compound, symmetry, case, theory, cell volume per atom [Å3/atom]
VPt3Se6Te2, P3m1, +2% uniaxial strain along [11-20], rev-vdW-DF2, 21.9
Ir1 Si1 Ti1, "Pnma, no. 62", -1% uniaxial strain parallel to [001], r2SCAN, 14.5